PBEsol gives a slab model of the (110) surface of Cr-Mn-Al compound CrMnAl2 (film thickness ~10 Å) a density of states within about 0.2 eV of the Fermi energy of 0.672 states/eV per atom.
r²SCAN+rVV10 gives the (010) surface plane of cadmium mercury telluride Cd2HgTe3 (Cmc2_1, No. 36) (11.9 Å thick) a specific surface energy of 0.29 J/m2.
r2SCAN predicts that the calcium tin selenide Ca3SnSe4 (Pm-3m, No. 221) (remark: doubtful) has a mixing energy relative to SnSe and CaSe in the Fm-3m structure of -2.964 meV per atom.
N12 predicts that a nanosheet of ordered Sn0.8Ge0.2SSe (remark: doubtful) has an EA of 5.43 eV.
HSE03 gives neutral antisite Ga on the Te sublattice (site 6 of 6) in a sheet of indium gallium telluride InGa2Te3 (cell size N_atoms = 36) (remark: doubtful) a calculated largest spacing between adjacent energy levels near the Fermi level of 0.342 eV, a calculated highest occupied to lowest unoccupied eigenvalue gap of 0.342 eV and a M_tot per cell of 1 μ_B.
HISS predicts that the (110) surface of La2Rh2Au (Cmmm) (3.8 Å film) has an electron work function of 2.65 eV.
r²SCAN+rVV10 predicts that a Li substitutional on Na in juangodoyite Na2CuC2O6 (on 1 of 8 sublattice sites) has a M_tot per cell of 4 μ_B and a max. atomic spin moment m_s of 0.669 μ_B.
r2SCAN gives Sc8SnSiGe2S4 (C2/m) a formation energy per atom of -1.44 eV atom⁻¹.
r2SCAN gives the (001) surface of ScFe4As2 (P42/mnm) (9.3 Å film) a net magnetization of 1.40 Bohr magnetons per atom.
HSE06 gives the (100) surface plane of molybdenum cobalt boride Mo2CoB2 (Immm, No. 71) (9.4 Å thick) an electron work function of 4.40 eV.
PBEsol predicts that the Rb2PdF3Cl(110) surface (Amm2, No. 38) (7.1 Å thick) has a specific surface energy of 0.21 J/m2.
HSE06 gives the (010) surface of GaTaO4 (Pbcn) (17.4 Å film) a specific surface energy of 1.15 J/m2.